| Formula | Symmetry | Theory | Result |
|---|---|---|---|
| intermetallic Sc₇HfZr₄ | P2/m, #10 | r²SCAN | energy above hull 50 meV/atom |
| Ni₃TeO₈ | P2, #3 | r2SCAN+U | rms displacement at 298 K (O, a) 0.077 Å; rms displacement at 298 K (O, b) 0.072 Å; rms displacement at 298 K (O, c) 0.070 Å |